First-principles data

formula & symmetry & system & theory & DOS within ~0.4 eV of E_F [states/eV per atom] & electron spin polarization in an energy window around E_F [%] & net magnetic moment of the simulation cell (spin only) [μ_B] & maximum local spin moment [μ_B] \\
\hline
U3Bi4 & I-43d, No. 220 & Sn replacing Bi, dopant: Sn, 12.5% & SCAN+rVV10 & 3.008 & 80.21 & 14.6 & 2.345 \\